According to r2SCAN, Ni2 Pd2 Pt1 (Immm) has a maximum ρλ over the transport axes of 11.1 ×10⁻¹⁶ Ω m² and a current spin polarization of 26 %.

According to r2SCAN, Au6 Pd2 Zr1 (C2/m) has a Zr 4d contribution to N(E$_F$) in states per eV per Zr atom of 0.82, a Pd 4d contribution to N(E$_F$) in states per eV per Pd atom of 0.20 and an Au 5d contribution to N(E$_F$) in states per eV per Au atom of 0.084.

According to r2SCAN+U, Co3 F8 Li2 (C2/m) has an effective valence band density of states (300 K) of 9.4e+20 cm⁻³, a spacing between the uppermost valence band and the next one of like spin of 0.03 eV and an absolute VBM↑–VBM↓ separation of 0.74 eV.

At the r2SCAN level, BaPd3Zn2 (P6/mmm) shows a CIE L* of 77, an a* value of 1, a b* value of -2 and a chroma C* of 3.

At the r2SCAN level, Lu2Si2O7 (P43212) shows an elastic constant C$_{11}$ of 319 GPa, an elastic constant C$_{12}$ of 104 GPa, an elastic constant C$_{13}$ of 85.6 GPa, an elastic constant C$_{33}$ of 347 GPa, an elastic constant C$_{44}$ of 58.6 GPa and an elastic constant C$_{66}$ of 76.6 GPa.

According to r2SCAN, uklonskovite (NaMg(SO$_4$)F·2H$_2$O) has a zz component of the F electric-field-gradient tensor in its principal axis system of 3.28 ×10²¹ V/m² and an EFG asymmetry parameter η at the F site of 0.58.

At the r2SCAN level, Cd$_3$Al$_2$Si$_3$O$_{12}$ garnet shows an average volume of cadmium atoms by Bader partitioning of 13.1 Å^3, an average volume of aluminum atoms by Bader partitioning of 3.2 Å^3, an average volume of silicon atoms by Bader partitioning of 2.9 Å^3 and an average volume of oxygen atoms by Bader partitioning of 12.7 Å^3.

According to r2SCAN+rVV10, Au1 La2 Te1 (Cmcm) has a CIE L* of 62, an a* value of 8, a b* value of 13 and a chroma C* of 15.

According to r2SCAN+rVV10, Y6IrI10 (P-1) has an effective valence band density of states (300 K) of 1e+20 cm⁻³, a spacing between the uppermost valence band and the next one of like spin of 0.07 eV and an absolute VBM↑–VBM↓ separation of 0.09 eV.

According to r2SCAN, Cu1 La2 Se5 Ti1 (Cmc2$_1$) has an E$_{hull}$ of 16 meV per atom, a cohesive energy per atom of 4.95 eV atom⁻¹ and a crystallographic density D$_x$ of 6.17 g cm⁻³.

At the r2SCAN level, Cs1 O12 Sb3 Zn4 (R3) shows an E$_{hull}$ of 1 meV per atom, a cohesive energy per atom of 4.07 eV atom⁻¹, a crystallographic density D$_x$ of 6.16 g cm⁻³ and an E$_{form}$ (SOC) of -1.648 eV atom⁻¹.

At the r2SCAN+U shifted to the HSE06 gap level, Y2Co2O7 (R-3) shows a direct absorption coefficient at 589 nm of 3.0 per μm and a theoretical maximum power conversion efficiency of a 0.5 μm thick solar cell from direct absorption of 22.1 %.

According to r2SCAN, Ga2 Pd1 Pt5 (Pbam) has a reflectivity at 450 nm of 64 %, a reflectivity at 550 nm of 64 %, a reflectivity at 633 nm of 62 % and a reflectivity at 650 nm of 61 %.

According to r2SCAN, Eu1 O8 P2 Rh1 (C2/m) has a saturation magnetisation μ_0M_s of 0.025 T and a Fermi-level spin polarization of -26 %.

According to r2SCAN+rVV10, As2 Cs2 Sn1 Te6 (P$\bar{3}$) has a Te 5p PDOS per atom integrated over occupied states of 4.4 and a Te 5p-band center vs. VBM (occupied states) of -1.84 eV.

According to r2SCAN+rVV10, Tl2AgPSe4 (I-4) has an enthalpy of formation of -0.28 eV atom⁻¹.